DFT-r2SCAN predicts that ZrGaSi (P-6m2, No. 187) has a D_calc of 6.116 g/cm3, a mean distance to the closest neighbouring atom of 2.547 Å, a cell length a of 4.060 Å, a length of lattice vector c of 3.595 Å and an average nearest-neighbor distance at the 3-coordinate Ga site of 2.344 Å.
DFT-PBEsol gives TaHfWMo (P4mm, No. 99) a bulk modulus of 208 GPa.